reaction BC* → B* + C* on Al/Ir-terminated IrAl(110) by optB88-vdW//rev-vdW-DF2 (remark: not checked against measurements) -> reaction energy (each species adsorbed separately) 0.29 eV
P21/c HfO2 with 6.25% of the cations replaced by Dy, charge-balanced by O vacancies at 1.56% site concentration, stress-free, one quasi-random Hf30Dy2O63 cell by DFT-r2SCAN (remark: not checked against measurements) -> shortest edge of the pseudocubic cell 5.151 Å, middle edge of the pseudocubic cell 5.191 Å, longest edge of the pseudocubic cell 5.320 Å
scission of SiF2I* into SiF2* and I* on the (011) face of IrSi terminated by Si (axes b < a < c) by harmonic transition-state theory on RPBE//rev-vdW-DF2 -> log10 of the forward rate constant in s⁻¹ (200 °C) 11.5, log10 of the forward rate constant in s⁻¹ (300 °C) 11.6, log10 of the forward rate constant in s⁻¹ (400 °C) 11.7, log10 of the backward rate constant in s⁻¹ (300 °C, per site at unit coverages) 6.2
amorphous Al2O3 with 7.2 OH per 100 Å² of surface, reaction [C5HF6O2]* + MoCl5 → Cl* + [C5HF6O2]MoCl4 at a full inhibitor layer of hexafluoroacetylacetone (enol) (bound by Hhfac + OH* → C5HO2F6* + H2O; 2.7 per nm²), less one molecule per cell,, 1.11 nm² cell, gas at 10 Pa by transition-state theory on optB88-vdW//r²SCAN+rVV10 (remark: not checked against measurements; from a constrained structure, not a true saddle; one patch of a glass that a learned potential made; the slab has a lower form; the true top may be higher; with estimated vibrations) -> log10 of the rate constant of the reaction from the adsorbed state in s⁻¹ (400 °C) 2.8
HfZrO4 [Pc], Ga on Hf's site, net spin 2 μB at charge +1 and 1 μB at charge 0, in a metastable form at charge 0 by DD-r²SCAN + one-dimensional multiphonon theory with HSE06 coupling (remark: the same atoms are lower as another defect; the host also self-traps holes; from an extrapolated curve; such values missed their lab check badly, and real capture can be far faster) -> direct multiphonon capture cross-section at 300 K (hole capture at charge 0) 5e-15 cm²
β-silicon nitride, H_i–C_Si center, charge +1, C1 symmetry, local vibrational mode: the 4th highest of 5, shared by the defect's C and H by DFT-r2SCAN -> harmonic wavenumber 1192 cm-1, harmonic wavenumber (¹³C in place of ¹²C at the defect's C) 1170 cm-1
GaP (gallium phosphide) [F-43m], Frank partial at the edge of a vacancy-type faulted loop, Burgers vector 1/3⟨111⟩, line along ⟨110⟩, fault plane (111), core structure: 5/7 ring, with every atom fourfold, dipole array with cores 16 Å apart by DFT-r2SCAN (remark: not checked against measurements) -> lowest change in an atom's Voronoi volume from the bulk (at the Ga core) -8.9 %, highest change in an atom's Voronoi volume from the bulk (at the Ga core) 11.6 %
adsorbed Al(CH3)F2 on Mo(321) by r²SCAN+rVV10//rev-vdW-DF2 (remark: the same calculation in rev-vdW-DF2 missed its lab check) -> adsorption energy (negative if bound) -2.83 eV, formation energy (against Al(s), CH4(g), HF(g) and H2(g)) -4.86 eV
monoclinic (P21/c) Hf0.5Zr0.5O2 with La on 3.12% and Ga on 3.12% of cation sites and compensating vacancies on 1.56% of O sites, stress-free, one quasi-random Hf15Zr15LaGaO63 cell by DFT-PBEsol (remark: not checked against measurements) -> mean optical permittivity 5.10
C (carbon) [Fd-3m], under a constant hydrostatic pressure of 4 GPa, in shear on (111) along [11-2], other stresses relaxed, stress and strain counted from the hydrostatic state by RPBE -> true shear stress (at 1.4% shear strain) 6.77 GPa, true shear stress (at 3.5% shear strain) 16.6 GPa, true shear stress (at 7% shear strain) 32.0 GPa, true shear stress (at 10.5% shear strain) 46.0 GPa, true shear stress (at 14% shear strain) 58.4 GPa, true shear stress (at 17.5% shear strain) 69.2 GPa
interstitial O in a heterostructure of monoclinic ZrO2(010) between TiN(001) electrodes carrying 5.5 extra O per square nanometre, 8.1 Å from the electrode's outer plane at interface 1, in the monoclinic ZrO2, 9.2×10¹³ per cm² by DFT-HSE06 (remark: one site in one model) -> charge state at the electrode's Fermi level -2 e, number of Bader electrons that the electrode gains from the defect -0.72, length of the O atom's shortest bond, to Zr 2.04 Å, Bader charge of the O atom -1.31 e
H interstitial near the Si(001) interface with Si3N4, 4.3 Å into the amorphous Si3N4 from interface 2, bonded to 1 N at charge +1, bonded to 1 Si at charge -1 by TASK (remark: one site in one model; one charge is only metastable; the same calculation in HSE06 missed its lab check) -> transition level above valence band of Si (+1/0) 2.54 eV, transition level above valence band of Si (0/-1) -1.14 eV
[Zn(C6H5O7)(OH)(H2O)]²⁻(aq), trigonal bipyramidal, singlet, ligand bound by 1 alcohol OH and 2 carboxyl O, protonated at coordinated alcohol O; ligand, in any protonation state: citrate by ωB97M-V/SMD//B3LYP-D4 with 12 explicit outer waters -> total intrinsic atomic orbital charge on the outer waters -0.64 e
P21/c Hf0.5Zr0.5O2 with 6.25% of the cations replaced by Y, charge-balanced by O vacancies at 1.56% site concentration, clamped to the polar phase's (111) plane at +3% biaxial strain, in its own lowest orientation, one quasi-random Hf15Zr15Y2O63 cell by r²SCAN+rVV10 (remark: not checked against measurements) -> energy relative to the polar Pca21 film -35.6 meV per formula unit
pristine Cu(111), reaction HfCl4 → HfCl3* + Cl* at a full inhibitor layer of hexanethiol (bound by HexSH → C6H13S* + ½ H2; 6.1 per nm²), 1.48 nm² cell, gas at 10 Pa by transition-state theory on r²SCAN+rVV10 (remark: not checked against measurements; a product has no bond to the surface, and might desorb; an inhibitor lifts off the surface, over an unknown barrier; from a constrained structure, not a true saddle; includes a rearrangement of the surface; the inhibitors move aside, over an unknown barrier; the top may be a constrained point on the way into the layer; with estimated vibrations) -> log10 of the reverse rate constant in s⁻¹ (250 °C) 3.7
aqueous-phase reaction between HF and SiCl(OH)2(OSiH3) forming HCl and SiF(OH)2(OSiH3), undissociated molecules at 1 mol/L in pure water, no explicit solvent by PBE0-D3(BJ)/SMD//B3LYP-D4 (remark: checked against only a few measurements; the continuum hydrates HF too weakly) -> Gibbs energy of reaction at 25 °C -38.0 kJ/mol